At the PET-OMat-S (machine-learned potential) level, CsRbPbSnCl₆ (space group P2/m, #10) shows a bulk modulus B of 21 GPa. According to GFN1-xTB (tight binding), ordered Si₀.₈₇₅Ge₀.₁₂₅ (space group P4̄3m, #215) has a bulk modulus B of 82 GPa. According to SevenNet-l3i5 (machine-learned potential), Ti2NF2Br (space group Pmmm) has a bulk modulus B of 98 GPa. According to PET-OMat-S (machine-learned potential), HfTiGeSi₃ (space group C2, #5) has a bulk modulus B of 128 GPa. According to MACE-MPA-0 (machine-learned potential), Mg₂ZnCd₅O₈ (space group Cm, #8) has a bulk modulus B of 99 GPa. At the MACE-MPA-0 (machine-learned potential) level, CoRu₂Ni₂Si₁₀ (space group Imm2, #44) shows a bulk modulus B of 169 GPa. At the PET-MAD-S 1.6 (machine-learned potential) level, Al6P3SbAs2 (space group Pm) shows a bulk modulus B of 69 GPa. At the r2SCAN+D3(BJ)-ATM level, Mg₂CdZn₃O₆ (space group P31m, #157) shows a bulk modulus B of 135 GPa. According to MACE-MPA-0+D3(BJ) (machine-learned potential), Bi₂InSbTe₆ (space group Pm, #6) has a bulk modulus B of 35 GPa. According to PET-OMat-S (machine-learned potential), Ti₁₂BCSi₄ (space group P6̄2m, #189) has a bulk modulus B of 148 GPa. According to GGA-PBEsol, Si₃Ge₂Sn (space group P3m1, #156) has a bulk modulus B of 72 GPa. According to CHGNet 0.3.0 (machine-learned potential), VTa₂NbO₈ (space group Cmm2, #35) has a bulk modulus B of 166 GPa.